GAM predicts that monoclinic Ge$_3$NiPdRu$_2$Si (No. 8) (remark: doubtful: it includes the strain energy of another functional's geometry) has a mixing energy relative to Ru$_2$PdNiGe$_4$ and Ru$_2$PdNiSi$_4$ in the Pm structure of 16.86 meV per atom.